When a 2D form of GaInS₂ is calculated with PBE+D3(BJ) (remark: doubtful), the E_vac − E_CBM is 4.3 eV. When trigonal CNbTa (P3m1, #156) is calculated with RPBE, the electronic DOS in a window of about ±0.4 eV centered on the Fermi energy is 0.377 states/eV per atom.